DFT results

| Compound | System | Theory | Remark | log10 of the reaction rate per free site (s⁻¹) from the gas phase at 1 Torr and 100 °C | log10 of the reaction rate per free site (s⁻¹) from the gas phase at 1 Torr and 200 °C | log10 of the reaction rate per free site (s⁻¹) from the gas phase at 1 Torr and 300 °C | log10 of the reaction rate per free site (s⁻¹) from the gas phase at 1 Torr and 400 °C |
|---|---|---|---|---|---|---|---|
| α-cristobalite SiO2(101) with 4.9 single silanols per nm² | reaction O-Zr(C5H5)(NMe2)2* + H2 → O-ZrH(C5H5)(NMe2)* + HNMe2 (co-reactant's ligand exchange; following O-H* + ZrCp(NMe2)3 → O-Zr(C5H5)(NMe2)2* + HNMe2; the grafted Zr is bonded to one O of the surface), 1.63 nm² cell | transition-state theory on rev-vdW-DF2//r²SCAN+rVV10 | r2SCAN+rVV10 missed its lab check on barriers | -8.8 | -6.0 | -4.2 | -2.9 |